Simulation summary

r²SCAN predicts that Ge$_2$Sn$_7$C$_3$ (Cm) has a density of states within about 0.4 eV of the Fermi level of 0.274 states/eV per atom.
WC gives MgLu$_2$B$_6$ (P6/mmm) (P6/mmm ordering, 33% unlike pairs) a density of states within about 0.4 eV of the Fermi level of 0.223 states/eV per atom.
HSE06 predicts that Ta$_2$IrAl$_3$ (P6$_3$/mmc) (at a pressure of 16 GPa) has a density of states within about 0.4 eV of the Fermi level of 0.364 states/eV per atom.
LDA predicts that TaCoGe (P4$_2$22) has a density of states within about 0.4 eV of the Fermi level of 0.583 states/eV per atom.
LDA predicts that ordered WGe$_{0.75}$Si$_{1.25}$ (Cm) ((010) plane strained biaxially by +1.2%) has a density of states within about 0.4 eV of the Fermi level of 0.192 states/eV per atom.
r2SCAN+rVV10 gives NiSb$_4$Te$_7$ (P$\bar{3}$m1) a density of states within about 0.4 eV of the Fermi level of 0.442 states/eV per atom.
r2SCAN+rVV10 gives Ta$_2$WN$_3$ (P3) (under biaxial strain of -4.5% in the (0001) plane, other dimensions fixed) a density of states within about 0.4 eV of the Fermi level of 0.358 states/eV per atom.
PBEsol predicts that Ti4GeN2 (Cmcm) (+1.5% uniaxial strain along [100]) has a density of states within about 0.4 eV of the Fermi level of 0.477 states/eV per atom.
r2SCAN+rVV10 predicts that Nb$_2$WReTe$_8$ (Pmm2) has a density of states within about 0.4 eV of the Fermi level of 0.507 states/eV per atom, a shear modulus (Hill average) of 26.93 GPa, a Young's modulus (Hill average) of 65.82 GPa and a Poisson's ratio (Hill average) of 0.222.
rev-vdW-DF2 gives NbMoSe$_4$ (R3m) (at a pressure of 4 GPa) a density of states within about 0.4 eV of the Fermi level of 0.386 states/eV per atom.
PBEsol gives Cu$_2$CrSiSe$_4$ (Pmn2$_1$) a density of states within about 0.4 eV of the Fermi level of 0.386 states/eV per atom, a spin polarisation near the Fermi level of 98.60 % and a largest spin moment on one atom of 3.325 μB.
WC gives Fe$_5$CoZn$_2$ (Pbam) a density of states within about 0.4 eV of the Fermi level of 0.715 states/eV per atom, a spin polarisation near the Fermi level of -47.57 % and a largest spin moment on one atom of 2.575 μB.
LDA+U predicts that Fe$_2$Cr$_3$Se$_8$ (R3m) has a density of states within about 0.4 eV of the Fermi level of 0.277 states/eV per atom, a spin polarisation near the Fermi level of 37.12 % and a largest spin moment on one atom of 3.529 μB.
vdW-DF2 gives Sc2CrNi9 (P4/mmm) (on the lattice of Sc2CrPt9) a density of states within about 0.4 eV of the Fermi level of 1.438 states/eV per atom, a spin polarisation near the Fermi level of 34.95 % and a largest spin moment on one atom of 2.746 μB.
TASK gives Ni2Au3CuSn6 (P-31m) (P-31m order with 33% unlike pairs) a density of states within about 0.4 eV of the Fermi level of 0.346 states/eV per atom.
r2SCAN+rVV10 predicts that Ni$_{12}$AlP$_3$ (P4/mmm) ((100) plane strained biaxially by +0.8%) has a density of states within about 0.4 eV of the Fermi level of 0.744 states/eV per atom.
optPBE-vdW gives La$_3$Ni$_2$Sn$_7$ (Cmmm) (uniaxially strained by -1.6% along [010]) a density of states within about 0.4 eV of the Fermi level of 0.454 states/eV per atom.
vdW-DF-C09 gives Sr$_4$TiCoO$_8$ (Cmmm) (at a pressure of 12 GPa) a density of states within about 0.4 eV of the Fermi level of 0.334 states/eV per atom, a spin polarisation near the Fermi level of -62.83 % and a largest spin moment on one atom of 0.702 μB.
r²SCAN gives NbMoS4 (P-3m1) a density of states within about 0.4 eV of the Fermi level of 0.354 states/eV per atom.
HSE06 gives TiNi4Zn2Ge (Immm) a density of states within about 0.4 eV of the Fermi level of 0.323 states/eV per atom.
TM gives LiMgRh8Zn2Ga4 (I4/mmm) a density of states within about 0.4 eV of the Fermi level of 0.398 states/eV per atom.
r²SCAN predicts that K3NiO2 (P42/mnm) (-3% biaxial strain in the (110) plane, other dimensions held) (remark: doubtful: the average over energy may be far from the value at the Fermi level itself, and can even change the other way) has a density of states within about 0.4 eV of the Fermi level of 0.467 states/eV per atom.
v2-sregTM gives Zr$_2$TiPtSe$_8$ (P2/m) (at a pressure of 4 GPa) a density of states within about 0.4 eV of the Fermi level of 0.219 states/eV per atom.
mBEEF predicts that ordered Ta$_{0.25}$Nb$_{0.75}$Fe$_2$ (R3m) (spin-unpolarized) has a density of states within about 0.4 eV of the Fermi level of 1.515 states/eV per atom.